Calculated properties

TiAg2Te3 in No. 36 / SevenNet-0 (machine-learned potential) / volume 33 Å^3/atom
CsLiTeCl6 in P312 / PBEsol / volume 33 Å^3/atom